Computed values

zinc(II) selenide by LDA (remark: doubtful) → εs 10.1; vs experiment: static permittivity 9.1 (clamped)
SnHfSiO6 (P2, No. 3) by PBEsol → formation energy per atom -2.50 eV per atom